Computed values

According to DFT (LDA), NbZrHfSe6 (P3m1) has an average DOS within approximately ±0.2 eV of the Fermi level of 0.343 states/eV per atom. At the DFT-PBE level, FeLiS2O8 (C2/m) (P = 2 GPa) shows a net magnetic moment μ of 0.42 Bohr magnetons per atom. According to SevenNet-l3i5 (machine-learned potential), ordered Cd0.2Hg0.8S (R3m) (biaxially strained by -2.4% in the (0001) plane, cell otherwise fixed) has an E_strain of 11.58 meV per atom and a mean in-plane stress σ∥ (positive = tensile) of -3.014 GPa. According to GFN1-xTB (tight binding), ordered GaAs0.8Sb0.2 (Imm2) has a volume per atom of 25.0 Å3/atom. According to MACE-MPA-0 (machine-learned potential), RuZrPb2O6 (P4/mmm) (remark: without LO-TO splitting) has a top zone-centre optical mode of 694 cm^-1. At the PBEsol+D3(BJ) level, ε-SnAg3 ((001)-plane biaxial strain: +1.5%) shows an average DOS within approximately ±0.2 eV of the Fermi level of 0.273 states/eV per atom. According to DFT (LDA), MoZrSi4 (P2) (ε_[001] = -0.8%, uniaxial) has an average DOS within approximately ±0.4 eV of the Fermi level of 0.301 states/eV per atom, an E_strain of 0.840 meV per atom and a uniaxial tensile stress (negative in compression) of -2.273 GPa. According to DFT-PBEsol, ordered Mg0.75Cd0.25O (Pm-3m) (P = 6 GPa) has a min. optical phonon freq. at Γ (imag. as negative) of 137.4 cm^-1, an ε∞ (isotropic average) of 3.877, a long-wavelength refractive index n∞ averaged over polarisation directions of 1.969 and an optical birefringence (extraordinary minus ordinary) of 0.000.